4H-carborundum, vanadium atom occupying a Si lattice site, 4H polytype, quasi-cubic (k) Si site, charge -1, 2 unpaired electrons, no free-carrier scattering, 1e20 defects/cm³, averaged over directions by r2SCAN + T-matrix and Boltzmann transport (remark: this method missed its lab check on dopants that give free carriers; the defect's scattering is probably a little low; leaves out scattering by the defect's spin or reorientation) -> lattice thermal conductivity suppression (1 − κ_L/κ_L,0) at 300 K 49 %, 300 K thermal resistivity rise due to defects 2.2 m K/kW